{"formula": "tetragonal CaMg12", "sg": "I4/mmm, No. 139", "xc": "r²SCAN+rVV10", "enthalpy of formation [eV atom⁻¹]": -0.02}
{"formula": "monoclinic zirconium dioxide", "sg": "P2_1/c, No. 14", "case": "Ca_{Zr}", "xc": "r²SCAN, against HSE06's band edges", "donor transition level below the conduction band minimum [eV]": 4.58, "acceptor ionization energy [eV]": 1.17, "ionisation energy of the defect's deepest level with respect to the closer band edge [eV]": 1.17, "defect-related photoluminescence (PL) peak energy [eV]": 2.79, "classical capture barrier [eV]": 1.46}